Computed values

Crystal & Symmetry & System & Functional & Remark & Result \\
\hline
gas-phase reaction MoO2F2 → MoO2F + F & - & - & r²SCAN+rVV10//PBE0-D3(BJ) & - & enthalpy change for the reaction at 298 K 567.6 kJ mol⁻¹ \\
a-Ga2O3 & - & mean spectrum of 8 random O atoms, melt-quench model no. 3, without defects, 1 eV smearing, energy calibration from the experimental ZnO peak position & LAK with a full core hole on r²SCAN geometries & such values missed their lab check; a learned potential made the glass & O K-edge absorption onset at a cross section of 0.25 Mb 532.74 eV; normalized first moment of the O K-edge XAS spectrum over 528–548 eV 538.96 eV; photon energy of the 1st of 2 absorption maxima at the oxygen K edge 534.7 eV; absorption peak position E_peak at the O K edge (peak 2 of 2) 537.6 eV \\
SiH3(NEt2) adsorbed on Si(100)-(2×1), with one OH and one H on each dimer, and every OH on the same side of the row & - & undissociated, 0.85 molecules/nm² & r²SCAN+rVV10 & - & O-H(surf)···N hydrogen bond length (shortest, H···N) 1.72 Å; largest adsorption-induced change in Si-N bond length 0.027 Å; largest adsorption-induced change in C-N bond length 0.024 Å; largest adsorption-induced change in Si-H bond length -0.014 Å \\
gaseous Ni(EtCp)H & - & name: (ethylcyclopentadienyl)hydridonickel & ωB97M-V//ωB97X-D3(BJ) & spin-contaminated & carbon 2p content of the orbital vacated by vertical electron removal 70 %; nickel 3d content of the orbital vacated by vertical electron removal 12 %; hydrogen 1s content of the orbital vacated by vertical electron removal 8 %; nickel 4s content of the orbital vacated by vertical electron removal 8 %; root-mean-square radius of the orbital emptied on vertical ionisation 2.0 Å \\
gas-phase protolysis WOCl4 + (CH3)2NNH2 → WO(CH3N(CH3)NH)Cl3 + HCl & - & - & transition-state theory with Eckart tunneling on r²SCAN-D4//ωB97X-D3(BJ) & the same calculation in ωB97M-V missed its lab check on rates; overstated, as the saddle lies below the reactants & log10(k_∞/cm³ molecule⁻¹ s⁻¹) at 100 °C -11.9; log10(k_∞/cm³ molecule⁻¹ s⁻¹) at 200 °C -12.7; log10(k_∞/cm³ molecule⁻¹ s⁻¹) at 300 °C -13.2; log10(k_∞/cm³ molecule⁻¹ s⁻¹) at 400 °C -13.5 \\
OH-terminated α-Al2O3(0001) with 15.3 bridging OH nm⁻² & - & band of the O-H stretch of OH bonded to two Al (the higher in wavenumber of 2 such; 3 modes per cell) at the reacting site before the step O-H* + SiMe3(NMe2) → O-SiMe3* + HNMe2, cell area 1.4 nm² & DFT-PBEsol & not checked against measurements; rough, from few k-points & infrared intensity per cell, sum of the two in-plane polarizations 14 km/mol \\
gas-phase DEA reaction IrF(CO)2 + e⁻ → Ir(CO)2⁻ + F & - & - & PBE0-D3(BJ)//ωB97X-D3(BJ) & not checked against measurements & thermochemical threshold E_th(0 K) 2.64 eV \\
CoCl2 bulk phase & R-3m & etch reaction CoCl2(s) + H2(g) → CoHCl(g) + HCl(g) & RPBE//r²SCAN+rVV10 & only r2SCAN+rVV10 has a lab check's verdict; a structure isn't fully relaxed & net reaction energy per atom removed 2.36 eV \\
gas-phase reaction SbEt2 → SbEt + Et & - & - & CCSD(T)//PBE0-D3(BJ) & - & BDE_298 208.9 kJ mol⁻¹ \\
Ru & P63/mmc & free-standing 0.64 nm thick (0001) film, 3 atomic layers, with 7.9 H atoms/nm² adsorbed in an ordered layer on the top face & RPBE on rescaled r²SCAN geometries & this method missed its lab check on elements' work functions & mean work function φ (upper and lower surfaces) 4.86 eV \\
a-InGaZnO4 & - & O atom (bonded to 1 In, 1 Ga and 1 Zn; to 1 In, 1 Ga and 2 Zn without the defect; 3.64 Å from the defect) at interstitial H (charge -1; as a hydroxyl; nearest metals Ga at 2.6 Å, Zn at 2.6 Å, Zn at 2.7 Å, In at 3.0 Å and Ga at 3.2 Å) & HSE06 on r²SCAN geometries & such values missed their lab check; a learned potential made the glass; it may ionize in a larger cell; metals trap two of the electrons, and in HSE06 such forms are almost never as stable as charge +1; includes a lasting rearrangement of the glass & ¹⁷O quadrupole coupling constant (C_Q) 5.17 MHz \\
a-HfO2/a-InGaZn4O7 stack & - & Zn atom (bonded to 4 O at 1.91 to 2.09 Å; 2.5 Å into the amorphous InGaZn4O7 from the interface) in a stack & DFT-HSE06 & one small model of the interface & Zn IAO charge (ground state) 1.48 e \\
gas-phase reaction Mo(CO)5(NCMe) → Mo(CO)5 + MeCN & - & NCMe: acetonitrile & PBE0-D3(BJ) & - & interatomic distance from molybdenum to the nitrogen atom of the leaving ligand in the reactant 2.179 Å; summed Wiberg-Mayer bond order to the departing ligand 0.38; relaxed force constant of the breaking bond 124 N/m; Bader charge of the leaving ligand in the reactant -0.03 e; unrelaxed electronic dissociation energy 136 kJ mol⁻¹ \\
HfO2 (polar orthorhombic, No. 29) doped with Gd and Nb on 6.25% and 6.25% of the cation sites respectively & - & zero stress, one Hf28Gd2Nb2O64 SQS supercell, best unconstrained minimum-energy path found for switching 32 f.u. & r²SCAN+rVV10 & not checked against measurements; its saddle is one of uniform reversal & polarization switching barrier 54.7 meV per formula unit \\
gas-phase dissociative electron attachment e⁻ + SnH2(iPr) → SnH2⁻ + iPr & - & - & r²SCAN-D4//ωB97X-D3(BJ) & not checked against measurements & thermochemical threshold E_th(0 K) -0.01 eV \\
the gas-phase dissociation SeO2Br⁻ → SeOBr + O⁻ & - & - & ωB97M-V//ωB97X-D3(BJ) & not checked against measurements & dissociation energy at 0 K 5.38 eV \\
molybdenite (MoS2) & P63/mmc, hexagonal & W at an interstitial site (W_i) & DD-RSH-CAM & - & shortest W–S separation, defect charge +3 2.45 Å; shortest W–S separation, defect charge +2 2.43 Å; shortest W–S separation, defect charge +1 2.42 Å; shortest W–S separation, defect charge 0 2.25 Å; shortest W–S separation, defect charge -1 2.21 Å; shortest W–S separation, defect charge -2 2.21 Å \\
gas-phase DEA reaction NbF4Cl + e⁻ → NbF4⁻ + Cl & - & - & PBE0-D3(BJ)//ωB97X-D3(BJ) & not checked against measurements & thermochemical threshold E_th(0 K) 2.22 eV \\
amorphous multicomponent oxide with In, Ga and Zn cations in a mole ratio of 1:3:2 & - & Ga atom (with a share of the trapped electrons; neighbours O at 1.92, 1.93 and 2.01 Å; nearest metal Zn at 2.44 Å; 1.61 Å from the defect) at an O vacancy (charge 0; the missing O was bonded to 1 Ga and 3 Zn; nearest metals Zn at 1.4 Å, Ga at 1.6 Å, Zn at 2.0 Å, Zn at 2.0 Å and Ga at 3.1 Å) & DFT-r2SCAN & such values missed their lab check; a learned potential made the glass; the sign means little, as η is near 1 & quadrupole interaction constant C_Q of the ⁷¹Ga nucleus -13.9 MHz; EFG asymmetry parameter η 0.93 \\
CH3N(CH)CH3* on W(110) & - & - & r²SCAN+rVV10//rev-vdW-DF2 & the same calculation in rev-vdW-DF2 missed its lab check & E_f [CH4(g)/NH3(g)/H2(g) reference] 1.65 eV \\
zinc-blende SiGe & - & B–vacancy defect pair (B_Si–Vac_Si), an ordered alloy, charge -1, spin 1, about Cs symmetry, nucleus: Si with 4 Ge at 2.40 to 2.42 Å, 4.44 Å from the atom with the most spin, mean of 2 alike & r²SCAN on HSE06 geometries & the isotropic part lacks core polarization & ²⁹Si isotropic hyperfine coupling constant -15.0 MHz; b(²⁹Si) (A∥ = a + 2b) -2.96 MHz \\
gaseous Zr(NH2)2(NMe2)2⁺ & - & doublet, cation of: diamidobis(dimethylamido)zirconium & ωB97X-D3(BJ) & - & energy of zero-point vibrations 5.778 eV \\
titanium incorporated at one Si lattice site 1.5 Å beneath the IrSi(011) surface (Si-terminated) & - & shortest axis b, longest axis c & r²SCAN+rVV10 on rescaled rev-vdW-DF2 geometries & the same calculation in rev-vdW-DF2 missed its lab check on pure metals; a whole plane shifted sideways, so it may depend on the slab's size & Ti_Si defect formation energy with chemical potentials from solid Ti and solid Si 0.38 eV \\
gas-phase reaction GaBr3(AsH3) → GaBr3 + AsH3 & - & - & CCSD(T)//PBE0-D3(BJ) & - & BDE_298 46.5 kJ mol⁻¹ \\